Relaxed structures from a DFT study of these cases:
- HfCl4 adsorbed on a full inhibitor layer of 1-octanethiol (bound by OctSH → C8H17S* + ½ H2; 6.1 per nm²) on bare W(110)
- the reaction HfCl4 → HfCl3* + Cl* at a full inhibitor layer of 1-octanethiol (bound by OctSH → C8H17S* + ½ H2; 6.1 per nm²) on bare W(110)
- the reaction [C8H17S]* + HfCl4 → Cl* + [C8H17S]HfCl3 at a full inhibitor layer of 1-octanethiol (bound by OctSH → C8H17S* + ½ H2; 6.1 per nm²) on bare W(110)
- HfCl4 adsorbed on a full inhibitor layer of 1-octanethiol (bound by OctSH → C8H17S* + ½ H2; 6.1 per nm²), less one molecule per cell, on bare W(110)
- the reaction HfCl4 → HfCl3* + Cl* at a full inhibitor layer of 1-octanethiol (bound by OctSH → C8H17S* + ½ H2; 6.1 per nm²), less one molecule per cell, on bare W(110)
- the reaction [C8H17S]* + HfCl4 → Cl* + [C8H17S]HfCl3* at a full inhibitor layer of 1-octanethiol (bound by OctSH → C8H17S* + ½ H2; 6.1 per nm²), less one molecule per cell, on bare W(110)

They can include metastable forms and reference structures, such as a clean host or a free molecule. Learned potentials proposed many of the starting structures, and made any amorphous part.

A slab (C64H136S8W84), relaxed in r2SCAN+rVV10 with the first 42 atoms held:
292
Lattice="12.9382 0 0 -5.9863 11.47 0 0 0 32.5" pbc="T T F"
W 3.862 0.273 6
W 11.586 0.819 6
W 6.373 1.365 6
W 1.159 1.912 6
W 8.883 2.458 6
W 3.669 3.004 6
W -1.545 3.55 6
W 6.179 4.096 6
W 0.965 4.643 6
W 8.69 5.189 6
W 3.476 5.735 6
W -1.738 6.281 6
W 5.986 6.827 6
W 0.772 7.374 6
W 8.497 7.92 6
W 3.283 8.466 6
W -1.931 9.012 6
W 5.793 9.558 6
W 0.579 10.104 6
W -4.635 10.651 6
W 3.09 11.197 6
W 0 0 8.235
W 7.724 0.546 8.235
W 2.51 1.092 8.235
W 10.235 1.639 8.235
W 5.021 2.185 8.235
W -0.193 2.731 8.235
W 7.531 3.277 8.235
W 2.317 3.823 8.235
W 10.042 4.37 8.235
W 4.828 4.916 8.235
W -0.386 5.462 8.235
W 7.338 6.008 8.235
W 2.124 6.554 8.235
W -3.09 7.101 8.235
W 4.635 7.647 8.235
W -0.579 8.193 8.235
W 7.145 8.739 8.235
W 1.931 9.285 8.235
W -3.283 9.832 8.235
W 4.441 10.378 8.235
W -0.772 10.924 8.235
W 11.583 0.812 10.448
W 6.168 4.102 10.448
W 3.867 0.269 10.461
W 6.384 1.382 10.484
W 1.152 1.903 10.483
W 8.884 2.468 10.486
W 3.676 3.007 10.459
W -1.554 3.541 10.491
W 0.968 4.647 10.468
W 8.692 5.18 10.488
W 3.471 5.743 10.458
W -1.736 6.291 10.468
W 5.99 6.836 10.452
W 0.783 7.377 10.471
W 8.499 7.918 10.483
W 3.282 8.473 10.469
W -1.92 8.981 10.464
W 5.791 9.575 10.474
W 0.571 10.109 10.456
W -4.625 10.644 10.476
W 3.087 11.204 10.491
W 7.688 0.48 12.607
W -0.192 2.736 12.616
W 10.082 4.458 12.634
W 4.82 4.935 12.638
W 7.325 6.003 12.613
W 2.12 6.556 12.63
W -3.266 9.856 12.61
W -0.758 10.948 12.612
W 2.575 1.164 12.662
W 10.263 1.632 12.749
W 5.013 2.141 12.664
W 2.331 3.841 12.662
W -0.351 5.474 12.66
W 4.626 7.652 12.657
W -0.575 8.197 12.674
W 7.105 8.717 12.658
W 1.928 9.301 12.692
W 4.428 10.378 12.653
W -0.003 0.016 12.76
W 7.501 3.311 12.752
W -3.104 7.117 12.781
S 9.195 3.011 14.434
S -4.164 11.178 14.376
S 5.699 3.654 14.5
S 0.696 4.172 14.48
S 7.893 7.386 14.518
S 3.019 7.983 14.49
S 11.26 0.194 14.57
S -1.842 8.083 14.733
H 0.084 2.131 15.68
H -0.888 6.042 15.701
H 3.925 2.754 15.833
H 2.831 5.927 15.757
H 6.051 6.588 15.845
H 5.17 9.606 15.844
C 0.032 3.19 15.943
H 1.346 6.906 15.867
C 2.436 6.931 15.94
C 4.99 2.876 16.047
H -1.019 3.483 16.002
H -2.637 6.164 15.95
C -1.694 6.718 15.996
C 7.124 6.667 16.047
H 3.666 10.534 15.978
C 4.756 10.6 16.036
H 9.161 1.333 16.127
H 5.446 1.884 16.125
H 7.635 2.232 16.053
C 8.719 2.33 16.108
H 7.538 5.659 16.135
C -4.238 11.148 16.21
H -4.826 10.257 16.443
H 1.189 0.568 16.507
H -2.312 10.242 16.455
H 3.683 0.522 16.6
C -2.87 11.093 16.857
H 1.861 3.275 17.066
C 0.803 3.537 17.201
H 8.73 4.17 17.228
H 4.744 4.701 17.154
C 2.92 7.522 17.247
H 4.016 7.592 17.231
H 6.955 8.499 17.153
C 9.156 3.161 17.293
H 10.243 3.287 17.285
C 5.267 3.742 17.26
H 6.336 3.984 17.301
H 0.776 4.623 17.343
C 7.453 7.526 17.252
H 8.531 7.731 17.264
H 2.546 8.549 17.341
C 5.246 11.212 17.332
H 10.947 0.8 17.376
C -1.478 7.345 17.36
H -0.469 7.777 17.41
H 6.338 11.199 17.353
H -2.167 8.191 17.475
H 0.414 1.765 18.383
C 0.254 2.848 18.45
H -1.061 5.506 18.434
H 2.873 5.689 18.391
C -3.018 10.976 18.372
H -0.834 2.984 18.491
H -2.734 6.028 18.508
C -1.698 6.395 18.532
H 1.387 6.615 18.461
C 2.481 6.712 18.465
H 4.976 9.432 18.523
H 9.139 1.476 18.631
H 5.367 2.084 18.615
H 7.634 2.369 18.6
C 8.724 2.491 18.596
H 3.792 2.841 18.556
C 4.867 3.058 18.562
H 7.487 5.869 18.617
H 5.963 6.728 18.593
C 7.05 6.875 18.567
H -3.677 10.128 18.609
H 3.627 10.546 18.598
C 4.724 10.498 18.574
H 4.987 0.115 18.816
H 2.457 0.399 18.759
H -1.233 9.854 18.81
C -1.7 10.797 19.114
H 1.96 3.305 19.688
C 0.866 3.386 19.737
C 9.155 3.247 19.845
H 10.242 3.396 19.827
C 5.23 3.861 19.804
H 6.304 4.087 19.785
H 8.717 4.253 19.837
H 0.653 4.46 19.812
H 4.721 4.833 19.78
C 2.925 7.341 19.779
H 4.019 7.44 19.783
C 7.493 7.668 19.789
H 8.583 7.805 19.752
H 2.534 8.366 19.839
H 7.059 8.676 19.754
H 6.39 11.018 19.83
H 11.064 0.703 19.879
C -1.43 7.086 19.861
H -0.379 7.405 19.893
H -2.017 8.013 19.902
C 5.294 11.096 19.853
C -1.88 10.825 20.625
H 3.669 0.32 20.913
H -2.615 10.063 20.921
H 0.65 1.621 20.957
H -0.737 2.688 20.993
C 0.362 2.68 20.99
H 2.877 5.54 20.966
H 1.394 6.465 21.01
C 2.487 6.565 21.014
H 9.191 1.521 21.127
H 5.387 2.157 21.107
C 8.764 2.532 21.132
H 3.819 2.93 21.136
C 4.895 3.139 21.102
H -1.207 5.303 21.059
H -2.813 6.001 21.097
H 7.527 5.972 21.103
C -1.746 6.259 21.096
H 6.022 6.861 21.133
C 7.112 6.989 21.095
H 4.998 9.37 21.105
C 4.768 10.443 21.123
H 3.671 10.512 21.143
H 0.159 11.348 21.08
H 7.675 2.398 21.157
H -0.17 9.627 21.154
C -0.59 10.611 21.403
C 0.864 3.307 22.285
H 1.962 3.317 22.288
C 5.3 3.912 22.35
H 6.377 4.121 22.315
H 0.559 4.361 22.319
H 4.809 4.894 22.347
C 2.925 7.22 22.317
H 4.02 7.319 22.325
C 7.579 7.725 22.341
H 8.671 7.838 22.312
H 7.169 8.743 22.343
H 11.086 0.665 22.409
C 9.214 3.261 22.39
H 10.301 3.409 22.355
H 8.781 4.27 22.402
C -1.4 6.999 22.379
H -0.33 7.248 22.379
H -1.924 7.963 22.386
H 2.537 8.246 22.355
H 6.432 11.004 22.367
C 5.335 11.063 22.392
C -0.78 10.717 22.91
H 4.772 0.224 23.147
H -1.517 9.974 23.235
H 1.266 11.262 23.379
H 0.692 1.546 23.505
H -0.732 2.558 23.51
C 0.365 2.592 23.533
H 2.887 5.444 23.529
H 1.391 6.342 23.535
H 0.938 9.531 23.481
H 9.257 1.521 23.648
C 4.971 3.181 23.644
H -1.264 5.249 23.618
H 7.58 5.991 23.605
C -1.743 6.235 23.648
C 2.48 6.462 23.56
H 6.086 6.894 23.643
C 7.177 7.011 23.625
H 5.493 2.217 23.651
H 7.751 2.409 23.711
C 8.839 2.535 23.675
H 3.901 2.939 23.657
H -2.822 6.04 23.667
H 5.088 9.342 23.654
H 3.728 10.44 23.677
C 4.824 10.407 23.667
C 0.518 10.521 23.68
C 0.828 3.241 24.83
H 0.374 10.609 24.759
H 1.92 3.251 24.898
C 9.315 3.253 24.93
H 10.404 3.359 24.935
C 5.339 3.97 24.892
H 6.41 4.186 24.915
H 0.488 4.278 24.898
H 4.812 4.926 24.922
C -1.328 6.971 24.914
H -0.246 7.123 24.945
C 2.891 7.147 24.856
H 3.977 7.263 24.912
C 7.641 7.722 24.886
H 8.73 7.815 24.902
H 2.454 8.147 24.926
H 7.223 8.729 24.944
H 6.462 11.035 24.944
C 5.369 11.058 24.931
H 11.053 0.637 24.995
H 8.893 4.26 24.991
H -1.794 7.959 24.964
H 0.446 2.706 25.702
H 2.571 6.578 25.731
H 9.027 2.715 25.835
H 5.09 3.422 25.803
H -1.614 6.422 25.814
H 7.339 7.183 25.787
H 5.014 10.552 25.83

A slab (C64Cl4H136HfS8W84), relaxed in r2SCAN+rVV10 with the first 42 atoms held:
297
Lattice="12.9382 0 0 -5.9863 11.47 0 0 0 37.5" pbc="T T F"
W 3.862 0.273 6
W 11.586 0.819 6
W 6.373 1.365 6
W 1.159 1.912 6
W 8.883 2.458 6
W 3.669 3.004 6
W -1.545 3.55 6
W 6.179 4.096 6
W 0.965 4.643 6
W 8.69 5.189 6
W 3.476 5.735 6
W -1.738 6.281 6
W 5.986 6.827 6
W 0.772 7.374 6
W 8.497 7.92 6
W 3.283 8.466 6
W -1.931 9.012 6
W 5.793 9.558 6
W 0.579 10.104 6
W -4.635 10.651 6
W 3.09 11.197 6
W 0 0 8.235
W 7.724 0.546 8.235
W 2.51 1.092 8.235
W 10.235 1.639 8.235
W 5.021 2.185 8.235
W -0.193 2.731 8.235
W 7.531 3.277 8.235
W 2.317 3.823 8.235
W 10.042 4.37 8.235
W 4.828 4.916 8.235
W -0.386 5.462 8.235
W 7.338 6.008 8.235
W 2.124 6.554 8.235
W -3.09 7.101 8.235
W 4.635 7.647 8.235
W -0.579 8.193 8.235
W 7.145 8.739 8.235
W 1.931 9.285 8.235
W -3.283 9.832 8.235
W 4.441 10.378 8.235
W -0.772 10.924 8.235
W 11.593 0.814 10.437
W -1.925 8.98 10.445
W 0.575 10.098 10.445
W 3.872 0.277 10.465
W 6.373 1.386 10.498
W 1.16 1.907 10.478
W 8.89 2.462 10.478
W 3.682 3.014 10.46
W -1.548 3.546 10.483
W 6.16 4.092 10.464
W 0.97 4.659 10.485
W 8.688 5.183 10.504
W 3.462 5.743 10.468
W -1.741 6.283 10.479
W 5.984 6.832 10.47
W 0.77 7.367 10.466
W 8.49 7.905 10.482
W 3.288 8.46 10.458
W 5.793 9.573 10.477
W -4.631 10.642 10.46
W 3.096 11.213 10.464
W 7.755 0.541 12.571
W 2.54 1.176 12.595
W -0.189 2.73 12.613
W 10.082 4.449 12.635
W 4.811 4.912 12.621
W 7.327 6 12.64
W 1.917 9.305 12.594
W -3.282 9.844 12.584
W 4.45 10.371 12.626
W -0.813 10.883 12.617
W 10.292 1.649 12.707
W 2.318 3.838 12.681
W -0.341 5.459 12.694
W 2.122 6.575 12.713
W 4.577 7.685 12.69
W -0.592 8.186 12.674
W 7.094 8.712 12.664
W -0.008 0.018 12.771
W 5.048 2.156 12.776
W 7.512 3.283 12.779
W -3.104 7.14 12.801
S 9.244 2.973 14.447
S -4.152 11.147 14.368
S 5.809 3.799 14.539
S 0.689 4.038 14.524
S 7.906 7.413 14.535
S 11.299 0.1 14.588
Cl 5.04 0.533 14.746
S 3.146 7.453 14.775
Cl 2.096 10.647 14.753
S -1.847 7.889 14.89
Hf 0.75 8.547 15.221
H 0.395 1.937 15.706
H 4.508 5.771 15.75
H -3.029 5.972 15.731
H 5.824 9.588 15.844
H -1.291 5.717 15.892
H 6.223 6.38 15.886
C 0.21 2.971 16.006
H -3.364 9.656 15.99
H 9.299 1.246 16.084
H 7.76 2.118 16.114
C 8.845 2.236 16.125
H -0.869 3.12 16.095
H 4.148 3.201 16.133
C 3.608 6.257 16.116
C -2.095 6.433 16.051
C 7.251 6.656 16.106
H 4.154 10.101 16.103
C 5.188 10.444 16.083
C -4.003 10.535 16.112
H 5.541 2.117 16.241
C 5.239 3.16 16.213
H 2.818 5.511 16.172
H 7.833 5.739 16.232
H -5.011 10.205 16.36
Cl 0.77 6.779 16.825
H 3.578 0.27 16.902
Cl 0.091 9.982 17.129
H 1.968 0.916 17.226
H 2.022 3.132 17.154
C -3.433 11.466 17.16
H 11.14 0.717 17.342
C 9.333 3.016 17.323
H 10.419 3.14 17.281
C 0.957 3.376 17.263
H 8.915 4.029 17.324
C 7.372 7.576 17.31
H 8.304 8.136 17.254
H 6.58 8.328 17.28
C 5.764 3.86 17.441
H 6.857 3.866 17.438
H 0.903 4.46 17.372
C 3.792 7.021 17.424
H 3.202 7.944 17.388
C 5.558 11.168 17.365
H 6.643 11.29 17.436
H 5.448 4.901 17.476
C -2.135 7.002 17.462
H 4.832 7.343 17.515
H -1.396 7.799 17.543
H -3.096 7.484 17.634
H -1.133 5.278 18.315
H -2.886 9.784 18.372
H 0.569 1.654 18.536
C 0.406 2.737 18.537
C -3.453 10.715 18.491
H 9.372 1.271 18.587
H 5.586 2.068 18.628
H 7.858 2.134 18.63
C 8.944 2.28 18.609
H -0.683 2.873 18.567
H 7.99 5.947 18.572
C -1.887 6.018 18.603
H 2.324 5.968 18.577
C 7.312 6.809 18.628
H 5.32 9.396 18.587
H 3.939 10.463 18.603
C 5.037 10.454 18.612
H 4.166 3.086 18.663
C 5.263 3.116 18.681
C 3.37 6.262 18.676
H -4.487 10.418 18.716
H 3.935 5.332 18.775
H -2.8 5.46 18.83
H 6.311 6.389 18.762
H 4.172 0.162 19.545
C 3.096 0.006 19.684
H 2.642 1.003 19.744
H 2.108 3.299 19.739
H -0.371 7.061 19.715
C 1.012 3.344 19.798
H 0.763 4.412 19.836
C -1.422 6.776 19.847
H 8.721 7.947 19.796
H 3.001 8.045 19.817
H 11.283 0.676 19.921
C 9.387 2.989 19.882
H 10.473 3.141 19.861
H 8.953 3.997 19.909
C 3.533 7.093 19.939
C 7.671 7.637 19.854
H -1.974 7.723 19.91
H 7.084 8.565 19.864
C 5.558 11.081 19.898
H 6.656 11.052 19.891
C 5.734 3.735 19.988
H 6.828 3.774 20.004
H 5.404 4.778 20.043
H 4.591 7.354 20.076
H -2.695 9.72 20.907
C -3.151 10.715 20.98
H 9.441 1.243 21.142
H 0.835 1.601 21.052
H -0.554 2.661 21.105
C 0.544 2.66 21.075
H -1.113 5.048 21.108
H 7.942 5.902 21.1
H 1.939 6.228 21.09
C 7.427 6.872 21.149
H 5.311 9.335 21.134
H -4.232 10.537 21.071
H 5.604 1.965 21.209
H 7.915 2.098 21.177
C 9.002 2.248 21.155
H 4.138 2.916 21.172
C 5.232 2.998 21.219
H 3.456 5.37 21.227
C -1.615 6.023 21.153
C 3.022 6.378 21.182
H 6.36 6.63 21.228
H 3.957 10.44 21.193
C 5.054 10.401 21.164
H -2.683 5.801 21.28
H 4.418 0.037 22.214
C -2.659 11.396 22.25
H 2.921 0.944 22.304
C 1.075 3.302 22.35
H 2.173 3.325 22.322
H -0.035 6.931 22.307
H -1.547 7.811 22.344
C 9.439 2.976 22.419
H 10.527 3.121 22.4
H 9.012 3.988 22.422
H 0.761 4.353 22.388
C -1.123 6.798 22.369
C 7.865 7.612 22.403
H -3.99 7.787 22.367
H 7.402 8.607 22.422
C 5.626 11.021 22.431
H 6.723 10.99 22.385
H 11.352 0.617 22.468
C 5.634 3.68 22.519
H 5.235 4.702 22.531
C 3.33 7.114 22.477
H 4.413 7.284 22.547
H 2.873 8.112 22.453
H 6.725 3.79 22.552
H -2.649 9.607 23.438
H -4.144 10.504 23.517
C -3.054 10.624 23.503
H 0.95 1.542 23.577
H -0.483 2.539 23.614
C 0.613 2.585 23.612
H 7.957 5.864 23.65
H 9.465 1.25 23.698
H 7.957 2.135 23.727
C 9.045 2.262 23.704
H 4.073 2.81 23.705
H -1.078 5.119 23.712
H 3.301 5.363 23.72
H -2.578 6.013 23.734
C -1.49 6.135 23.69
H 1.777 6.21 23.652
C 2.86 6.366 23.717
H 6.425 6.7 23.712
C 7.509 6.865 23.682
H 5.444 9.281 23.679
H 4.063 10.35 23.748
C 5.159 10.339 23.711
H 5.575 1.925 23.755
C 5.16 2.939 23.76
C -2.596 11.274 24.8
H -1.507 11.364 24.832
H 2.975 0.81 24.905
C 1.096 3.24 24.899
H 2.188 3.285 24.936
C -1.012 6.915 24.907
H 0.077 7.01 24.915
C 7.954 7.589 24.944
H -3.902 7.74 24.95
H -1.426 7.927 24.91
H 11.396 0.563 25.045
C 9.503 3.002 24.954
H 10.592 3.105 24.974
H 9.084 4.012 24.988
H 0.727 4.266 24.983
C 3.201 7.085 25.014
H 2.742 8.077 25.045
H 7.486 8.575 25.015
C 5.725 10.989 24.966
H 6.819 10.982 24.953
C 5.532 3.645 25.056
H 6.616 3.761 25.141
H 5.092 4.645 25.099
H 4.282 7.223 25.113
H -2.908 10.692 25.67
H 0.755 2.69 25.779
H -1.311 6.431 25.839
H 7.69 7.029 25.844
H 9.2 2.484 25.865
H 5.187 3.09 25.931
H 2.854 6.528 25.887
H 5.399 10.471 25.871

A slab (C64Cl4H136HfS8W84), relaxed in r2SCAN+rVV10 with the first 42 atoms held:
297
Lattice="12.9382 0 0 -5.9863 11.47 0 0 0 37.5" pbc="T T F"
W 3.862 0.273 6
W 11.586 0.819 6
W 6.373 1.365 6
W 1.159 1.912 6
W 8.883 2.458 6
W 3.669 3.004 6
W -1.545 3.55 6
W 6.179 4.096 6
W 0.965 4.643 6
W 8.69 5.189 6
W 3.476 5.735 6
W -1.738 6.281 6
W 5.986 6.827 6
W 0.772 7.374 6
W 8.497 7.92 6
W 3.283 8.466 6
W -1.931 9.012 6
W 5.793 9.558 6
W 0.579 10.104 6
W -4.635 10.651 6
W 3.09 11.197 6
W 0 0 8.235
W 7.724 0.546 8.235
W 2.51 1.092 8.235
W 10.235 1.639 8.235
W 5.021 2.185 8.235
W -0.193 2.731 8.235
W 7.531 3.277 8.235
W 2.317 3.823 8.235
W 10.042 4.37 8.235
W 4.828 4.916 8.235
W -0.386 5.462 8.235
W 7.338 6.008 8.235
W 2.124 6.554 8.235
W -3.09 7.101 8.235
W 4.635 7.647 8.235
W -0.579 8.193 8.235
W 7.145 8.739 8.235
W 1.931 9.285 8.235
W -3.283 9.832 8.235
W 4.441 10.378 8.235
W -0.772 10.924 8.235
W 3.303 8.452 10.429
W -1.941 9.018 10.45
W 0.594 10.112 10.412
W 3.874 0.281 10.451
W 11.591 0.801 10.472
W 6.393 1.389 10.488
W 1.164 1.898 10.495
W 8.888 2.452 10.513
W 3.66 2.997 10.483
W -1.543 3.559 10.496
W 6.169 4.098 10.467
W 0.964 4.647 10.493
W 8.685 5.174 10.489
W 3.465 5.743 10.463
W -1.735 6.298 10.454
W 5.994 6.828 10.466
W 0.745 7.356 10.463
W 8.494 7.924 10.463
W 5.799 9.574 10.469
W -4.623 10.668 10.495
W 3.102 11.22 10.47
W 1.935 9.299 12.522
W 5.02 2.212 12.635
W -0.22 2.715 12.602
W 10.112 4.469 12.64
W 4.838 4.939 12.637
W 7.327 6.017 12.636
W -0.583 8.225 12.636
W -3.296 9.789 12.592
W 4.381 10.326 12.626
W -0.727 10.961 12.564
W 7.681 0.472 12.735
W 2.323 3.849 12.67
W 2.166 6.577 12.651
W -3.103 7.115 12.655
W 4.612 7.653 12.688
W 7.146 8.76 12.657
W 2.526 1.109 12.771
W 10.241 1.648 12.756
W 7.538 3.303 12.798
W -0.351 5.514 12.833
W 6.93 11.466 12.834
Cl -2.234 11.07 14.4
S 9.331 3.132 14.469
S 5.751 3.639 14.517
S 0.595 4.003 14.478
S 8.135 7.467 14.48
S 5.15 11.424 14.565
S 3.163 7.454 14.741
S 1.152 0.985 14.802
S -0.241 7.156 14.783
Hf 1.21 9.261 15.244
Cl 7.522 0.301 15.256
H 3.613 5.213 15.47
H -4.231 10.244 15.743
H 5.208 1.6 15.767
H -2.002 5.929 15.847
H -0.553 2.497 15.926
H 6.33 6.881 15.909
H 4.3 9.58 15.891
H 6.061 9.717 15.944
C 5.062 2.662 15.969
H 3.993 2.894 15.968
H 7.619 5.658 16.002
C 3.202 6.077 15.995
C 7.405 6.73 16.034
C 5.124 10.273 16.043
C -0.153 3.494 16.107
C -1.465 6.837 16.132
H -2.155 7.68 16.141
C 9.503 2.634 16.25
H 2.142 5.885 16.17
C -4.526 11.209 16.16
H 8.753 1.853 16.346
H 10.478 2.151 16.266
H -0.968 4.202 16.259
Cl -0.74 9.905 16.634
H -5.525 11.096 16.579
H 3.436 0.231 16.918
H 1.755 3.002 16.944
H 6.824 2.811 17.157
C 5.775 3.113 17.224
H 0.22 6.099 17.212
H 7.793 8.485 17.206
C 2.401 0.216 17.262
C 0.825 3.487 17.257
H 5.769 4.208 17.263
H 8.458 4.225 17.29
H 4.911 5.94 17.295
C 3.929 6.416 17.293
H 9.043 7.264 17.31
C 7.959 7.404 17.276
H 4.106 7.492 17.348
C 4.983 11.024 17.345
H 11.624 0.434 17.356
C 9.37 3.63 17.377
H 10.208 4.33 17.393
C -0.642 6.739 17.406
H 3.956 11.393 17.427
H 2.148 1.24 17.543
H 1.099 4.504 17.533
Cl 2.215 9.159 17.482
H -0.232 7.728 17.604
H -3.437 9.769 18.243
H 0.233 1.694 18.313
H 2.093 6.267 18.392
H 4.078 2.633 18.466
C 5.172 2.563 18.511
C 0.233 2.779 18.476
C 3.142 5.982 18.53
H 4.733 9.216 18.483
H 6.36 9.872 18.537
C -3.703 10.8 18.502
H 5.406 1.497 18.601
H 10.131 2.048 18.629
H -0.82 3.063 18.584
H 3.162 4.888 18.615
H 7.39 5.781 18.584
H -2.429 6.359 18.597
C 7.334 6.877 18.566
H 6.27 7.128 18.576
C 5.299 10.148 18.552
H 8.4 2.226 18.693
C 9.336 2.8 18.669
C -1.343 6.252 18.672
H -1.158 5.181 18.803
H -4.755 10.782 18.818
H -1.793 11.13 19.448
H 2.033 2.897 19.658
C 5.675 3.328 19.731
H 6.771 3.367 19.71
H 5.339 4.37 19.661
C -2.855 11.26 19.685
H 2.979 0.864 19.842
C 0.963 3.116 19.768
C 3.628 6.612 19.827
H 0.249 7.119 19.835
H 9.065 7.235 19.807
C 7.986 7.437 19.825
H 3.451 7.693 19.774
H 7.888 8.528 19.828
H 11.418 0.369 19.875
H 0.899 4.198 19.936
H 4.711 6.48 19.926
C -0.841 7.004 19.902
H -1.243 8.026 19.882
C 4.958 10.848 19.859
H 3.875 11.025 19.89
C 9.489 3.592 19.958
H 10.486 4.04 19.993
H 8.784 4.433 19.978
H 0.567 1.301 20.861
H 1.861 6.085 20.947
H -3.021 9.449 20.85
C 0.412 2.382 20.982
H -0.676 2.527 21.028
C -3.198 10.524 20.976
H 5.592 1.704 21.136
H 9.941 1.841 21.12
H 4.125 2.654 21.055
C 5.22 2.734 21.054
H 7.452 5.777 21.092
C 2.951 6.041 21.067
C 7.388 6.872 21.107
H 6.319 7.108 21.138
H 4.962 9.063 21.064
H 6.477 9.944 21.081
C 5.387 10.074 21.096
H 8.268 2.336 21.216
C 9.295 2.723 21.195
H 3.198 4.975 21.158
H -0.711 5.339 21.248
H -2.278 6.112 21.232
C -1.201 6.322 21.21
H -4.275 10.629 21.166
H -1.364 10.83 22.07
H 5.259 4.552 22.213
C -2.437 11.025 22.198
H 3.446 0.644 22.269
H 2.12 2.7 22.255
C 1.033 2.845 22.293
C 5.66 3.532 22.275
H 6.752 3.641 22.27
C 3.34 6.766 22.348
H 2.994 7.807 22.297
H 11.348 0.314 22.396
H 0.881 3.926 22.402
H 4.435 6.819 22.416
C -0.823 7.118 22.45
H 9.118 7.205 22.352
H 0.242 7.38 22.413
C 8.038 7.402 22.378
H -1.364 8.073 22.444
H 7.935 8.492 22.41
H 3.887 10.835 22.439
C 4.981 10.755 22.396
C 9.6 3.458 22.492
H 10.656 3.759 22.497
H 9.028 4.395 22.53
H 0.641 1.054 23.416
H -2.838 9.307 23.435
C 0.469 2.133 23.515
H -0.62 2.264 23.533
H 1.708 6.032 23.539
C -2.914 10.397 23.503
H 5.629 1.873 23.639
H 4.13 2.77 23.569
C 5.221 2.889 23.584
H 7.577 5.71 23.62
C 2.799 6.11 23.611
C 7.444 6.798 23.643
H 6.36 6.961 23.641
H 5.131 8.998 23.621
C 5.489 10.034 23.637
H 6.583 9.977 23.591
H -3.983 10.611 23.63
H 9.852 1.686 23.677
C 9.307 2.633 23.738
H 3.167 5.079 23.666
H -0.573 5.42 23.742
H -2.186 6.086 23.748
C -1.126 6.368 23.74
H 8.244 2.366 23.751
H -1.08 10.673 24.624
C -2.147 10.893 24.72
H 3.736 0.505 24.834
H 2.15 2.498 24.838
C 1.065 2.635 24.823
C 5.63 3.678 24.82
H 5.227 4.694 24.788
H 6.717 3.761 24.893
C 3.177 6.866 24.877
C 8.042 7.363 24.924
H 2.791 7.889 24.852
C 5.067 10.703 24.938
H 11.444 0.253 24.999
C 9.679 3.356 25.026
H 0.87 3.703 24.957
H 4.263 6.932 24.987
C -0.795 7.163 24.994
H 9.122 7.196 24.964
H 0.264 7.434 25.019
H -1.371 8.09 25.032
H 7.875 8.441 24.992
H 3.978 10.763 25.013
H 10.75 3.577 25.055
H 9.149 4.31 25.11
H -2.503 10.424 25.639
H 0.652 2.108 25.685
H 5.27 3.204 25.735
H 2.782 6.38 25.772
H 7.602 6.9 25.81
H 5.432 10.154 25.808
H 9.437 2.76 25.908
H -1.015 6.595 25.901
